DFT results

| Compound | System | Method | Remark | Mean cation–anion bond length in cation layer 1 (numbered from the higher-vacuum-level side) [Å] | Mean cation–anion bond length in cation layer 2 (numbered from the higher-vacuum-level side) [Å] | Mean cation–anion bond length in cation layer 3 (numbered from the higher-vacuum-level side) [Å] | Mean cation–anion bond length in cation layer 4 (numbered from the higher-vacuum-level side) [Å] | Mean cation–anion bond length in cation layer 5 (numbered from the higher-vacuum-level side) [Å] | Mean cation–anion bond length in cation layer 6 (numbered from the higher-vacuum-level side) [Å] |
|---|---|---|---|---|---|---|---|---|---|
| free-standing Hf0.5Zr0.5O2 slab (parent phase: antipolar orthorhombic Pbca, orientation: (210), cation layers: 8) | 10.0 x 5.2 x 5.1 Å reference cell for hkl, interleaved Hf and Zr planes, top and bottom surfaces each with 6 H2O adsorbed per 73 Å² cell | r2SCAN+rVV10 | not checked against measurements; sensitive to the arrangement of H | 2.140 | 2.138 | 2.142 | 2.141 | 2.142 | 2.141 |